First-principles data

formula; space group; system; functional; remark; highest spin magnetic moment among all atomic sites [μB]
monoclinic Li6Hf2O7; C2/c; substitutional vanadium on the Hf site, 1 in every 4 substituted; GGA-PBE; doubtful; 0.938
NaVO2; C2/m; neutral O vacancy, under +1.5% of biaxial strain in the (001) plane ({0001} on the underlying hexagonal axes), 36-atom cell; GGA-PBEsol; not the ground state; 1.514